Mg13Mn (C2/m) by DFT-PBEsol (remark: not the ground state) → average DOS within approximately ±0.4 eV of the Fermi level 0.493 states/eV per atom, spin polarisation near the Fermi level -22.45 %, largest local magnetic moment (spin contribution) 3.155 μB
Fe3Co2Pt3Ni4 (Pm), neutral Pt vacancy (next to 3 Co, 4 Fe, 1 Ni and 4 Pt), 24-atom cell by TM → average DOS within approximately ±0.4 eV of the Fermi level 0.750 states/eV per atom, spin polarisation near the Fermi level -50.99 %, total magnetic moment per cell 31.94 μB, largest local magnetic moment (spin contribution) 3.013 μB
BaCa3Pd (Pm-3m, #221), neutral Ba vacancy defect, 40 atoms per supercell by v2-sregTM → average DOS within approximately ±0.4 eV of the Fermi level 0.909 states/eV per atom
ScNi6P4 (P-6m2), neutral Sc-on-Ni antisite (4-fold site), 33-atom cell by HSE12s → average DOS within approximately ±0.4 eV of the Fermi level 0.285 states/eV per atom
TaS2 (R-3m, #166), substitutional Mo impurity at the Ta site, 1/8 substitution by r²SCAN+D3(BJ)-ATM+SOC → average DOS within approximately ±0.4 eV of the Fermi level 0.473 states/eV per atom
YTi2Pd9 (P4/mmm) by r²SCAN+SOC → average DOS within approximately ±0.4 eV of the Fermi level 0.273 states/eV per atom
1T-HfTe2, substitutional K impurity at the Hf site, 1/9 substitution by r²SCAN+rVV10 → average DOS within approximately ±0.4 eV of the Fermi level 0.343 states/eV per atom
VCo3 (Pm-3m), Ge substituting for V, 1 in 8 by r²SCAN+SOC → average DOS within approximately ±0.4 eV of the Fermi level 0.832 states/eV per atom
La2RuAgC (P4/mmm, #123), neutral La antisite on the Ru site, 30 atoms per supercell by hybrid DFT (HSE06) → average DOS within approximately ±0.4 eV of the Fermi level 0.483 states/eV per atom
NiAl2O4 (I41/amd, #141), substitutional Li impurity at the Ni site, 1/4 substitution by DFT-PBEsol → average DOS within approximately ±0.4 eV of the Fermi level 0.289 states/eV per atom, spin polarisation near the Fermi level -99.85 %, total magnetic moment per cell 7 μB, largest local magnetic moment (spin contribution) 1.679 μB
In3S4 (I41/amd, #141), substitutional Ti impurity at the In site (4-fold site), 1/12 substitution by DFT-PBEsol → average DOS within approximately ±0.4 eV of the Fermi level 0.382 states/eV per atom, spin polarisation near the Fermi level 6.01 %, total magnetic moment per cell 1.042 μB, largest local magnetic moment (spin contribution) 0.524 μB
Mg3Ir2ZnSi2 (P3m1, #156) by mBEEF → average DOS within approximately ±0.4 eV of the Fermi level 0.253 states/eV per atom
Ca2AgZn3Sn4 (C222, #21), substitutional Ge impurity at the Sn site (site 2 of 3), 1/12 substitution by hybrid DFT (HSE06) → average DOS within approximately ±0.4 eV of the Fermi level 0.210 states/eV per atom
Co3Si (P63/mmc, #194), substitutional Cd impurity at the Co site, 1/18 substitution by DFT-PBEsol → average DOS within approximately ±0.4 eV of the Fermi level 1.347 states/eV per atom
CoNiCu3 (Imm2, #44) by DFT (r2SCAN) → average DOS within approximately ±0.4 eV of the Fermi level 0.565 states/eV per atom, spin polarisation near the Fermi level -46.68 %, largest local magnetic moment (spin contribution) 1.994 μB, energy relative to the composition-weighted average of Co2Cu3 and Ni2Cu3 in their Immm forms -12.46 meV atom⁻¹
CaPt3Cu2 (P6/mmm, #191), neutral Ca antisite on the Cu site, 36 atoms per supercell by DFT (r2SCAN) → average DOS within approximately ±0.4 eV of the Fermi level 0.465 states/eV per atom
Ru2B3 (P63/mmc, #194), substitutional In impurity at the Ru site, 1/16 substitution by DFT (r2SCAN) → average DOS within approximately ±0.4 eV of the Fermi level 0.232 states/eV per atom
FePt2Ni (P4/mmm, #123), substitutional Cu impurity at the Fe site, 1/8 substitution by DFT (r2SCAN) → average DOS within approximately ±0.4 eV of the Fermi level 0.584 states/eV per atom, spin polarisation near the Fermi level -49.17 %, total magnetic moment per cell 36.91 μB, largest local magnetic moment (spin contribution) 3.485 μB
La4As3Se (P2/c), neutral Se vacancy, 32-atom cell by SOGGA → average DOS within approximately ±0.4 eV of the Fermi level 0.391 states/eV per atom
UCuSb (P63/mmc, #194), substitutional Ta impurity at the U site, 1/12 substitution by DFT-PBEsol → average DOS within approximately ±0.4 eV of the Fermi level 1.500 states/eV per atom, spin polarisation near the Fermi level 22.88 %, total magnetic moment per cell 19.97 μB, largest local magnetic moment (spin contribution) 1.982 μB
PdCuZnAl (P4mm, #99) by optB88-vdW → average DOS within approximately ±0.4 eV of the Fermi level 0.270 states/eV per atom
orthorhombic WP, substitutional Br impurity at the P site, 1/16 substitution by r²SCAN-L → average DOS within approximately ±0.4 eV of the Fermi level 0.528 states/eV per atom
γ-Ti3O5 (C2/c), S substituting for O (site 1 of 3), 1 in 20 by DFT (LDA) → average DOS within approximately ±0.4 eV of the Fermi level 0.707 states/eV per atom
Hf6O (R-3), neutral H interstitial, 28-atom cell by DFT (r2SCAN) → average DOS within approximately ±0.4 eV of the Fermi level 0.537 states/eV per atom